Computed values

* Cu3Pt9VTa3 (P-6m2, #187): DFT (PBE) a 5.557 angstrom, c-axis lattice parameter 9.182 angstrom